First-principles data

1. Ca3ZnTa4N4O8 (space group P-42m): mBJ directionally averaged hole effective mass (harmonic mean) 0.451 m0
2. (110)-oriented Fe2MnB surface (space group #82), slab thickness = 11.8 Å: r2SCAN magnetic moment per atom 1.96 μB per atom
3. Bi3In3Te2Se4 (space group #1): r2SCAN directionally averaged hole effective mass (harmonic mean) 0.421 m0, arithmetic mean of the Voigt and Reuss shear moduli 8.83 GPa, VRH Young's modulus 23.23 GPa, highest phonon frequency at q = 0 for the cell used in the calculation 153.5 cm^-1, excess enthalpy over a mechanical mixture of R3m InBiTe2 and R3m InBiSe2 7.740 meV per atom, Poisson's ratio (Voigt–Reuss–Hill average) 0.316
4. MoNb2Ti4 (space group #2): HSE06 calculated bandgap energy 0.00 eV
5. PbSnMnZr6 (space group #174): PBEsol volume 21.1 Å3/atom
6. CdZnAg4Si2S4Se4 (space group #1): MACE-MPA-0 (machine-learned potential) bulk modulus B0 49 GPa
7. (001)-oriented SnAg8 surface (space group #139), slab thickness = 8.1 Å: LDA (remark: doubtful) E_vac − EF 4.77 eV
8. Zn3CdMg2Te6 (space group #1), In_{Mg} (site 2 of 2), 1 out of 4: DD-r2SCANH calculated largest eigenvalue gap in the neighborhood of the Fermi level 1.433 eV, calculated HOMO-LUMO energy gap ΔEHL 0.000 eV